Computed values

phenacite-type germanium nitride, Bi on the Ge site (BiGe), 1 out of 12 by vdW-DF-cx (remark: doubtful: it includes the strain energy of another functional's geometry) → substitution energy 4.42 eV
Mo5B2Si (space group Fmmm), In on the Si site (InSi), 1 out of 4 by PET-OMat-S (machine-learned potential) → substitution energy 3.35 eV
chalcopyrite copper aluminum disulfide, Si on the Al site (SiAl), 1 out of 8 by DFT (LDA) → substitution energy 2.94 eV
Te (tellurium) (space group P3_121), substitutional Cl (ClTe), 1 out of 27 by WC (remark: doubtful: it includes the strain energy of another functional's geometry) → substitution energy -0.33 eV
InAlAsSb (space group R3m), Ge substituting for As, 1 in 7 by DFT-PBE (remark: doubtful: it includes the strain energy of another functional's geometry) → substitution energy 0.78 eV
Pd2CaSi2 (space group I4/mmm), As on the Si site (AsSi), 1 out of 10 by MACE-MPA-0 (machine-learned potential) → substitution energy -0.02 eV
Bi3SbSe3Te3, I on the Se site (ISe) (next to 3 Bi) in a sheet, 1 out of 6 by DFT (LDA) (remark: doubtful: it includes the strain energy of another functional's geometry) → substitution energy -0.10 eV
Zr4C3N (space group R-3m), O on the N site (ON), 1 out of 4 by DFT-PBE → substitution energy -1.89 eV
rutile-type silica, Sn on the Si site (SnSi), 1 out of 16 by DFT-PBE (remark: doubtful) → substitution energy 4.79 eV
Bi2Sb4Te9 (space group P-1), Se on the Te site (SeTe) (site 3 of 5), 1 out of 18 by r2SCAN+rVV10 (remark: doubtful: it includes the strain energy of another functional's geometry) → substitution energy -0.18 eV
MnVO4 (space group Cmmm), Sn substituting for Mn, 1 in 4 by DFT (LDA) (remark: doubtful) → substitution energy 0.55 eV
NbTiSr2O6 (space group I4/m), Ba on the Sr site (BaSr), 1 out of 6 by PET-OMat-S (machine-learned potential) → substitution energy 0.28 eV
Mo3InSe3 (space group P63/m), Bi substituting for In, 1 in 4 by DFT-PBEsol (remark: doubtful: it includes the strain energy of another functional's geometry) → substitution energy 1.82 eV
chalcopyrite copper indium sulfide (space group I-42d), Mn on the Cu site (MnCu), 1 out of 8 by revPBE (remark: doubtful: it includes the strain energy of another functional's geometry) → substitution energy 0.02 eV
AlGaB2N4 (space group Cm), Mg on the Ga site (MgGa), 1 out of 4 by DFT-PBEsol → substitution energy 1.45 eV
Zn6S5Se (space group P3m1), Br on the S site (BrS) (site 5 of 5), 1 out of 20 by MACE-MPA-0 (machine-learned potential) → substitution energy 0.35 eV